MgLuZn (P-62m), on the lattice of MgLaZn | PBEsol | mean NN distance: 2.931 Å | average of the 15 shortest interatomic distances from the Lu site: 3.478 Å
Al₃Zr (P4/mmm), on the lattice of Mg3Zr | r2SCAN | mean NN distance: 3.119 Å | average of the 12 shortest interatomic distances from the Al site: 3.162 Å
LiAgZnIn (F-43m), on the lattice of PdAgZnIn | r2SCAN | mean NN distance: 2.783 Å | average of the 8 shortest interatomic distances from the Li site: 2.783 Å
Ir₂AgAuSn₈ (I4/mmm), +4.5% shear strain between [001] and [100] | r2SCAN | mean NN distance: 2.776 Å | shortest Au–X distance (X in the first shell): 2.841 Å | largest Au–ligand distance in the first coordination shell: 2.915 Å
Ga₅P₂As₃ (C2), on the lattice of In5P2As3 | r2SCAN | mean NN distance: 2.580 Å | average of the 4 shortest interatomic distances from the Ga site: 2.610 Å
AgPt₂Si (C2/m), on the lattice of RhPt2Si | PBEsol | mean NN distance: 2.393 Å | average of the 2 shortest interatomic distances from the Ag site: 2.524 Å
B2 CoGa (Pm-3m), +2.25% shear strain between [001] and [110] | r2SCAN | mean NN distance: 2.437 Å | shortest Co–X distance (X in the first shell): 2.437 Å | largest Co–ligand distance in the first coordination shell: 2.489 Å
LaNiCu₂ (R-3m), on the lattice of SrNiCu2 | r2SCAN | mean NN distance: 2.577 Å | average of the 14 shortest interatomic distances from the La site: 3.311 Å
MgGaScSe₂Te₂ (C2), on the lattice of MgGaAlSe2Te2 | r2SCAN | mean NN distance: 2.523 Å | average of the 4 shortest interatomic distances from the Sc site: 2.661 Å
NbV₂Au₃ (P4/mmm), on the lattice of NbV2Rh3 | r2SCAN | mean NN distance: 2.659 Å | average of the 12 shortest interatomic distances from the Au site: 2.717 Å
SrMo₂Si₂C (P4/mmm), +1.2% shear strain between [100] and [001] | r2SCAN | mean NN distance: 2.360 Å | shortest Si–X distance (X in the first shell): 2.522 Å | largest Si–ligand distance in the first coordination shell: 2.617 Å
Ag3PO4 (P-3m1), +1% uniaxial strain along [11-20], other dimensions held | HSE06 | mean NN distance: 1.817 Å | shortest Ag–X distance (X in the first shell): 2.267 Å | largest Ag–ligand distance in the first coordination shell: 2.683 Å
Pd₄Ga (Cmmm), on the lattice of Pd4Si | r2SCAN | mean NN distance: 2.456 Å | average of the 8 shortest interatomic distances from the Ga site: 2.458 Å
RuRh (Pmmn), on the lattice of RuPt | PBEsol | mean NN distance: 2.682 Å | average of the 12 shortest interatomic distances from the Rh site: 2.724 Å
BaMgCu₂P₂ (P-3m1), +1% biaxial strain in the (11-20) plane, other dimensions held | r2SCAN | mean NN distance: 2.584 Å | shortest Cu–X distance (X in the first shell): 2.368 Å | largest Cu–ligand distance in the first coordination shell: 2.381 Å
VC (Cmcm), on the lattice of VB | PBEsol | mean NN distance: 2.032 Å | average of the 2 shortest interatomic distances from the C site: 2.074 Å